When C(O)-F(O) in corundum (Al₂O₃) (charge 0, spin 1/2, about C1 symmetry, nucleus: F with 2 Al at 1.84 to 1.90 Å, part of the defect, 2.71 Å from the atom with the most spin) is calculated with DD-PBE0 on HSE06 geometries, the isotropic part of the fluorine-19 hyperfine coupling is -7.56 MHz, the ¹⁹F axial hyperfine parameter (A∥ − a_iso)/2 is 4.65 MHz and the spin-up minus spin-down electron count in the atom's Voronoi cell is 0.001 electrons.
We ran hybrid DFT (HSE06) on Ca(Y)-F(O) in C-type Y₂O₃ (charge +1, spin 1/2, on the Y site with 6 O at a mean 2.28 Å, about C1 symmetry, nucleus: F with 3 Y at 2.34 to 2.47 Å and 1 Ca at 2.43 Å, part of the defect, 3.65 Å from the atom with the most spin) (remark: in a test radical the isotropic part was over 25% off the all-electron value) and found that its isotropic part of the fluorine-19 hyperfine coupling is -0.86 MHz and its ¹⁹F axial hyperfine parameter (A∥ − a_iso)/2 is 1.11 MHz.
When F(O)-Ti(Hf) in HfSiO₄ (I4₁/amd) (charge -1, spin 1, about Cs symmetry, nucleus: F with 1 Si at 1.65 Å and 1 Hf at 2.24 Å, part of the defect, 2.75 Å from the atom with the most spin) is calculated with hybrid DFT (HSE06) (remark: in a test radical the isotropic part was over 25% off the all-electron value), the isotropic part of the fluorine-19 hyperfine coupling is 140 MHz and the ¹⁹F axial hyperfine parameter (A∥ − a_iso)/2 is 10.7 MHz.
We ran DD-PBE0 on HSE06 geometries on F(O)-Fᵢ in monoclinic ZrO₂ (charge +1, spin 1/2, on the O site with 3 Zr at a mean 2.09 Å, about C1 symmetry, nucleus: F with 1 O at 2.09 Å, 3 Zr at 2.18 to 2.63 Å and 1 F at 2.24 Å, part of the defect, 2.09 Å from the atom with the most spin) and found that its isotropic part of the fluorine-19 hyperfine coupling is 256 MHz, its ¹⁹F axial hyperfine parameter (A∥ − a_iso)/2 is 265 MHz and its spin-up minus spin-down electron count in the atom's Voronoi cell is 0.131 electrons.
We ran DD-PBE0 on HSE06 geometries on F(O)-N(O) in hexagonal La₂O₃ (charge -1, spin 1/2, on the O site with 6 La at a mean 2.73 Å and the O site with 4 La at a mean 2.39 Å, about Cs symmetry, nucleus: F with 6 La at 2.73 to 2.87 Å and 5 O at 3.02 to 3.10 Å, part of the defect, 5.04 Å from the atom with the most spin) (remark: this charge is never the stable one; the defect's images may have set the spin's place) and found that its isotropic part of the fluorine-19 hyperfine coupling is -0.47 MHz, its ¹⁹F axial hyperfine parameter (A∥ − a_iso)/2 is 2.49 MHz and its spin-up minus spin-down electron count in the atom's Voronoi cell is 0.015 electrons.
We ran PBEsol on HSE06 geometries on F(O)-F(O) in α-quartz GeO₂ (P3₁21) (charge -1, spin 1/2, about C1 symmetry, nucleus: F with 1 Ge at 1.73 Å, part of the defect, 2.58 Å from the atom with the most spin) (remark: this charge is never the stable one; in a test radical the isotropic part was over 25% off the all-electron value) and found that its isotropic part of the fluorine-19 hyperfine coupling is 355 MHz and its ¹⁹F axial hyperfine parameter (A∥ − a_iso)/2 is 28.2 MHz.